First-principles data

tetragonal Mg<sub>3</sub>Ni in P4<sub>2</sub>/mnm by DFT (r2SCAN) => shear modulus of elasticity 23.0 GPa, elastic modulus (E) 60.5 GPa, ν 0.32, mass density 2.79 g/cm^3, incompressibility K 54.9 GPa, A<sub>U</sub> 1.3
orthorhombic C<sub>6</sub>H<sub>3</sub>OP in Pnma by r2SCAN+rVV10 => shear modulus of elasticity 5.6 GPa, elastic modulus (E) 14.5 GPa, ν 0.28, mass density 1.37 g/cm^3, incompressibility K 10.8 GPa, A<sub>U</sub> 2.4
rhombohedral Sr<sub>2</sub>Au<sub>6</sub>GaSi in R-3m by DFT (r2SCAN) => shear modulus of elasticity 21.3 GPa, elastic modulus (E) 58.8 GPa, ν 0.38, mass density 10.6 g/cm^3, incompressibility K 82.9 GPa, A<sub>U</sub> 1.1
tetragonal Ba<sub>3</sub>Bi<sub>2</sub>O<sub>7</sub> in I4/mmm by DFT (r2SCAN) => shear modulus of elasticity 51.8 GPa, elastic modulus (E) 133 GPa, ν 0.29, mass density 7.37 g/cm^3, incompressibility K 104 GPa, A<sub>U</sub> 0.19
cubic Co<sub>2</sub>P in Fm-3m by DFT (r2SCAN) => shear modulus of elasticity 125 GPa, elastic modulus (E) 320 GPa, ν 0.28, mass density 7.43 g/cm^3, incompressibility K 244 GPa, A<sub>U</sub> 0.36 [measured: Co2P (Pnma): density = 7.4 g/cm³ (pycnometry)]
orthorhombic La<sub>5</sub>As<sub>4</sub>Se in Immm by r2SCAN+rVV10 => shear modulus of elasticity 43.9 GPa, elastic modulus (E) 110 GPa, ν 0.25, mass density 6.11 g/cm^3, incompressibility K 73.0 GPa, A<sub>U</sub> 1.0
YbMg2Cu9 in P63/mmc by DFT (r2SCAN) => shear modulus of elasticity 48.7 GPa, elastic modulus (E) 127 GPa, ν 0.30, mass density 7.73 g/cm^3, incompressibility K 108 GPa, A<sub>U</sub> 0.06
cubic ThV<sub>2</sub>Al<sub>20</sub> in Fd-3m by DFT (r2SCAN) => shear modulus of elasticity 71.9 GPa, elastic modulus (E) 175 GPa, ν 0.22, mass density 3.84 g/cm^3, incompressibility K 103 GPa, A<sub>U</sub> 0.05